formula  symmetry  method  average volume per atom [Å³ per atom]
Na₆ZnS₄  P6₃mc  r2SCAN  21.4